DFT results

GGA-PBE run on LiGaS2 (space group R3m), (11-20) surface, 7.2 Å film finished: electron affinity = 3.42 eV
GGA-PBE run on HfSiO4 (space group F-43m), neutral O vacancy, 24-atom cell finished: largest shift of a host atom = 0.306 Å
PBEsol+D3 run on rhombohedral K3CO3F (space group R-3c), neutral fluorine vacancy, 32-atom supercell finished: net spin moment of the cell = 1 μB, largest spin moment on one atom = 0.144 μB
GGA-PBE run on C54 TiGe2(100) surface, thickness t = 6.2 Å (remark: doubtful: it includes the strain energy of another functional's geometry) finished: surface energy = 1.54 J/m²
r²SCAN run on tetragonal Ba2FeNbO6 (space group P4/mmm), neutral copper at an interstitial site, 30-atom supercell (remark: not the ground state) finished: largest shift of a host atom = 0.432 Å
GGA-PBEsol run on tetragonal PNbS4(100) surface (space group I-4), thickness t = 5.6 Å (remark: doubtful: the cells may differ in a second way, such as a distortion that only some of them made, so their differences needn't come from the stated change) finished: electron affinity = 4.73 eV
HSE03 run on tetragonal HfThSi2O8 (space group I-4m2) (remark: doubtful: it includes the strain energy of another functional's geometry) finished: energy of mixing from ThSiO4 and HfSiO4 in the I41/amd structure = 62.92 meV/atom
GGA-PBEsol run on tetragonal Ag4WO4 (space group I4/mmm) (remark: doubtful: it includes the strain energy of another functional's geometry) finished: formation energy = -0.67 eV per atom
GGA-PBE run on rhombohedral ordered AlP0.6As0.4(11-20) surface (space group R3m), thickness t = 5.9 Å (remark: doubtful: it includes the strain energy of another functional's geometry) finished: surface energy = 0.86 J/m²
SevenNet-0 (machine-learned potential) run on In3AlO6 (space group R3) finished: volume = 12.0 Å³ per atom
GGA-PBE run on Ta2Se3S, sheet finished: work function = 5.49 eV
GGA-PBE run on Ga4Te2SeS, two-dimensional structure finished: mean in-plane Young's modulus of the sheet = 59.95 N/m
r²SCAN run on rhombohedral ordered Sc0.5Ga0.5N(10-10) surface (space group R-3m), thickness t = 3.6 Å finished: ionization potential = 4.36 eV
rSCAN run on cubic Sc3TiN4 (space group Pm-3m) (remark: doubtful: it includes the strain energy of another functional's geometry) finished: energy of mixing from ScN and TiN in the Fm-3m structure = 21.17 meV/atom
rSCAN run on trigonal ScZr (space group P3m1), tungsten replacing scandium (site 2 of 5), x_W = 20% finished: density of states within about 0.4 eV of the Fermi level = 1.272 states/eV per atom
GGA-PBEsol run on YNiRh4 (space group Cmmm) (remark: doubtful: the cell and its end members may not have kept one structure) finished: energy of mixing from YNi5 and YRh5 in the P6/mmm structure = -6.625 meV/atom